formula  system  functional  remark  initial-state component of the Cl 2p3/2 binding energy shift with respect to Cl bound to Mo in gaseous MoOCl₄ [eV]
hydrogen-passivated Si(100)-2×1 surface with a single H on every dimer atom  Cl atom (bonded to Mo; Cl-Mo 2.25 Å; one of 2 alike) of intact adsorbed MoOCl4, coverage 0.85 per nm²  r2SCAN ΔSCF on r2SCAN+rVV10 geometries  not checked against measurements; partly dissociated, with a bond stretched by over 18%; at best metastable, as a reacted form is lower; a bond of the surface opens  -1.23